Calculated properties

formula	case	theory	remark	valence band maximum relative to the vacuum above [eV]	conduction band minimum relative to the vacuum above [eV]
5-layer stack of MoS2 in AbA BcB AbA BcB CaC stacking	sites lettered from the bottom, anions in capitals	LDA	not checked against measurements	-5.519	-4.714